First-principles data

Li₂SnGeSe₄ (Cm) | HSE06 | mean distance from Se to its 3 nearest neighbours 2.517 Å
Rb3Cr3SeS5 (Cm) | HSE06 | mean distance from Se to its 3 nearest neighbours 2.564 Å | mean distance from S to its 3 nearest neighbours 2.464 Å
Au₂In₂Te₃Se (P1) | r2SCAN | mean distance from Se to its 3 nearest neighbours 2.747 Å
Bi₂InTe₂Se₂Cl (Cm) | PBEsol | mean distance from Se to its 3 nearest neighbours 2.793 Å | mean distance from Te to its 3 nearest neighbours 2.982 Å